DFT results

Calculations on Sn2SSe (P4/mmm) with SevenNet-0 (machine-learned potential) (remark: without LO-TO splitting) yield a highest optical phonon frequency at Γ of 69 cm^-1.

Calculations on Hf1 Nb1 O4 (#166) with DFT-PBE yield a formation energy per atom of -2.80 eV atom⁻¹.

With DFT-PBEsol, we obtain for ordered Sn0.5Ge2.5N4 (#6) a mean atomic volume of 13.0 A^3/atom.

Calculations on ordered Hg0.5Zn0.5S (#156) ((0001) plane strained biaxially by -1.2%) with PBE+U yield a calculated band gap of 0.33 eV.